DFT results

- TaCl5 adsorbed on an aluminum-terminated Al3Ta(110) slab precovered with 17.2 hydrogen atoms per nm², 1.4 nm² cell: rev-vdW-DF2 (remark: the surface itself rearranges; it may split as it lands; the search may have missed a lower arrangement of the layer; may include a further rebuilding of the surface) shortest adsorbate-to-substrate Cl–Al bond distance 2.34 angstrom, longest Ta-Cl bond length in the adsorbate 2.59 angstrom
- bare Ge(100), with buckled dimers (p(2×2)), N atom (in C6H18N3Zr; bonded to 2 C and Zr, and to Ge of the surface) of the adsorbed product of the step Zr(NMe2)4 → Zr(NMe2)3* + NMe2*, coverage 0.78 per nm²: PBEsol ΔSCF on r2SCAN+rVV10 geometries (remark: its lab check passed, but had no case like this; the product may have lower forms) N 1s core-level binding energy (CLBE, from the surface's pre-adsorption vacuum level, aligned to one measured peak) 404.01 eV
- Cu [Fm-3m], ordered alloy with Y substituting for 1 of 16 Cu atoms, neutral Cu15Y cell of symmetry Im-3m, in tension along [110], other stresses relaxed: r²SCAN true tensile stress at 1% strain 0.96 GPa, true tensile stress at 2.5% strain 2.00 GPa, true tensile stress at 3.8% strain 2.57 GPa, true tensile stress at 4.4% strain 2.74 GPa, true tensile stress at 5% strain 2.83 GPa, true tensile stress at 5.8% strain 2.84 GPa
- monoclinic ZrO2, zirconium-site strontium, net spin 0 μB at charge 0 and 1 μB at charge -1, in a metastable form at charge 0: r²SCAN (remark: one charge is never the lowest (negative U); the host also self-traps holes; such barriers missed their lab check, and real ones can be far lower) Eb,p (classical, CC diagram, q = -1 before capture) 0.43 eV
- monoclinic HfO2 [P21/c], hafnium-site scandium next to hafnium-site tungsten, charge +2, spin 1/2, about C1 symmetry: DD-PBE0 on HSE06 geometries integrated spin density summed over all Hf sites -0.03 electrons, integrated spin density summed over all O sites 1.04 electrons, integrated spin density summed over all Sc sites -0.01 electrons, integrated spin density summed over all W sites 0.00 electrons
- α-quartz SiO2(0001) with 9.7 geminal silanols per nm², Cl atom (bonded to In; one of 3 alike) of intact adsorbed InCl3, coverage 0.70 per nm²: PBEsol ΔSCF on r2SCAN+rVV10 geometries (remark: not checked against measurements) Cl 2p3/2 BE shift (reference: Cl attached to In in InCl3 vapor) -1.42 eV
- single Nb adatom at a close-packed step of Ir(100): GGA-PBEsol (remark: the same calculation in r2SCAN+rVV10 missed its lab check on barriers) Ed on the upper terrace (hop mechanism) 1.274 eV, step-edge diffusion barrier (hopping along the step's foot) 0.967 eV, E_hop for descent over the step (from the upper edge) 2.005 eV, additional step-edge barrier for hopping down, taken as descent saddle energy minus terrace saddle energy 0.943 eV, Ea for step descent by exchange (initial state at the upper step edge) 1.346 eV, additional step-edge barrier for exchange descent, taken as descent saddle energy minus terrace saddle energy 0.284 eV
- β-Ga2O3 [C2/m], gallium-site calcium next to oxygen-site fluorine, charge 0, on the O site with 3 Ga at 1.84 to 1.94 Å and the Ga site with 6 O at 1.94 to 2.07 Å, atom: O with 2 Ga at 1.79 to 1.80 Å and 1 Ca at 2.15 Å, 2.1 Å from the defect: PBEsol ΔSCF on r2SCAN geometries (remark: such values missed their lab check) O 1s binding energy shift with respect to the corresponding site in the pristine bulk -0.69 eV, ΔEB(O 1s) relative to the perfect-crystal O site average -0.58 eV